DFT results

compound & space group & system & method & calculated band gap Eg [eV] & lab value \\
\hline
MoTi4C5 & R-3m & - & LAK & 0.00 & - \\
ordered In0.25Ga0.75S & P3m1 & -3% uniaxial deformation along [1-100] & GLLB-SC & 2.31 & - \\
SbVSe4 & P6_3/mmc & - & DFT-LDA & 0.00 & - \\
TiSi & Cmmm & -2.4% [001] uniaxial strain, lateral dimensions fixed & LDA (VWN) & 0.00 & unstrained TiSi (Pnma): band gap = 0 eV (metallic, no gap) \\
TiSiC2 & P3m1 & - & AM05 & 1.04 & - \\
In3P2As & P3m1 & +1.5% biaxial (0001) strain at constant perpendicular cell length & GW (G₀W₀@PBE) & 0.70 & - \\
ZrPtS4 & P2/m & -3% biaxial strain in the (100) plane & PBE+D3(BJ) & 0.41 & - \\
TaIrCo2 & P4/mmm & +3.38% shear strain between [110] and [001] & GGA-PBE & 0.00 & - \\